cubic K4Ni3Si12P8 in Pm-3n by r²SCAN → enthalpy of formation -0.18 eV per atom